Simulation summary

Tl2PmTbSe4 (P2/m)
functional: r2SCAN+rVV10
energy offset between the first and second valence bands: 0.89 eV

CrPdRb2S4 (Fddd, No. 70)
functional: r2SCAN+rVV10
energy offset between the first and second valence bands: 0.00 eV

C14H23NO2 (P-1, No. 2)
functional: r2SCAN+rVV10
energy offset between the first and second valence bands: 0.12 eV

C32H26N2O12 (P-1, No. 2)
functional: r2SCAN+rVV10
energy offset between the first and second valence bands: 0.14 eV

AcErPdSe3 (P2_1/m, No. 11)
functional: r2SCAN+rVV10
energy offset between the first and second valence bands: 0.21 eV

C16H14O2 (P2_12_12, No. 18)
functional: r2SCAN+rVV10
energy offset between the first and second valence bands: 0.00 eV

CsRhCdH6 (P312)
functional: DFT-r2SCAN
energy offset between the first and second valence bands: 0.00 eV

Al2S3SeZn (P1, No. 1)
functional: DFT-r2SCAN
energy offset between the first and second valence bands: 0.13 eV

C2H4N4 (Cc, No. 9)
functional: r2SCAN+rVV10
energy offset between the first and second valence bands: 0.03 eV

ordered LiIn0.5Ga0.5Se2 (I-4, No. 82)
functional: r2SCAN+rVV10
energy offset between the first and second valence bands: 0.05 eV

CeMgS5Sr2 (Cmc2_1, No. 36)
functional: DFT-r2SCAN
energy offset between the first and second valence bands: 0.03 eV

AgInHfTe3 (Cmcm)
functional: r2SCAN+rVV10
energy offset between the first and second valence bands: 0.04 eV

Bi3S6Sc (R-3, No. 148)
functional: r2SCAN+rVV10
energy offset between the first and second valence bands: 0.00 eV

Ac2Cl2O7Ta2 (C2/m, No. 12)
functional: DFT-r2SCAN
energy offset between the first and second valence bands: 0.14 eV

RbNaY2F8 (Pmmm)
functional: DFT-r2SCAN
energy offset between the first and second valence bands: 0.14 eV

langbeinite-type Be3F12K2Mg2
functional: DFT-r2SCAN
energy offset between the first and second valence bands: 0.00 eV